Simulation summary

With r2SCAN ΔSCF, we obtain for the H–Na complex (H_i–Na_Sn) in tetragonal SnO (charge 0, atom: Sn with 3 O at 2.11 to 2.20 Å, 3.7 Å from the defect) (remark: such values missed their lab check, which had only other elements) a Sn 3d binding energy shift with respect to the pristine bulk of -0.03 eV, an initial-state contribution to the Sn 3d core-level shift relative to the perfect crystal of 0.13 eV and a screening contribution to the Sn 3d binding-energy shift with respect to the pristine crystal of -0.16 eV. Calculations on the Sn–Be complex (Sn_Ga–Be_Ga) in beta-Ga2O3 (C2/m, monoclinic) (charge 0, on the Ga site with 4 O at 1.84 to 1.87 Å and the Ga site with 6 O at 1.94 to 2.08 Å, atom: Sn with 6 O at 2.02 to 2.12 Å, part of the defect) with HSE06 ΔSCF on r2SCAN geometries (remark: such values missed their lab check, which had only other elements) yield a Sn 3d binding energy minus that of tin substituting for gallium in charge state +1 of -0.43 eV.